Computed values

## LiInHf<sub>2</sub>O<sub>6</sub> (space group R3)
GGA-PBEsol results
hole mass (harmonic mean over directions): 1.732 m_e

## Sr<sub>2</sub>PbSnO<sub>6</sub> (space group C2/m)
GGA-PBE results
remark: doubtful
hole mass (harmonic mean over directions): 1.972 m_e